Crystal	Space group	System	Theory	Result
ordered Mg0.5Hg0.5Te	No. 38	-	DD-r2SCANH	theoretical band gap 1.1 eV
Ag2CdGeS3Te	No. 8	-	DFT-r2SCAN	theoretical band gap 0.5 eV
Nb5Cu	No. 123	-	DFT-HSE06	ΔE_f 0.1 eV atom⁻¹
NiAs-type IrSn	-	+1.5% equibiaxial strain in (11-20)	LDA (VWN)	density of states within about 0.2 eV of the Fermi energy 0.396 states/eV per atom; mean Fermi velocity ⟨v_F⟩ 7.683 10⁵ m/s
Ga3Al2N4Sb	No. 8	+1% equibiaxial strain in (001)	SG4	theoretical band gap 0.0 eV
Zr2NbSi2	No. 127	-3.6% axial strain in the [110] direction	DFT-r2SCAN	volume per atom 17 Å^3/atom
CuBaOH	No. 129	-	DFT-r2SCAN	density of states within about 0.2 eV of the Fermi energy 0.072 states/eV per atom
Cu6GaSb	Pmm2	-	PET-OMat-S (machine-learned potential)	ΔE_f 0.0 eV atom⁻¹
Sn3SeTe2	No. 139	-	WC	volume per atom 30 Å^3/atom
Rb2InGaAs2O	No. 8	P = 4 GPa	DFT-PBEsol	hole effective mass (harmonic mean over directions) 0.378 mₑ
Mg4SnSe5	No. 166	-	MACE-MPA-0 (machine-learned potential)	G_Hill 34.37 GPa; Hill-averaged Young's modulus 86.19 GPa; elastic constant C11 98.28 GPa; elastic constant C12 35.56 GPa; elastic constant C13 37.54 GPa; elastic constant C33 108.2 GPa
ZnAuSb	No. 186	(0001)-plane biaxial strain: +3%, cell clamped out of plane	DFT-PBEsol	density of states within about 0.2 eV of the Fermi energy 0.326 states/eV per atom; average in-plane stress (tensile positive) 1.674 GPa